Simulation summary

Within r²SCAN, orthorhombic Ti2PdCu2 (space group Immm, No. 71) is found to have a density of 7.74 g/cm³, an energy above competing phases of 75 meV/atom, a cohesive energy of 4.50 eV/atom and a states at Fermi level of 0.61 per eV per atom.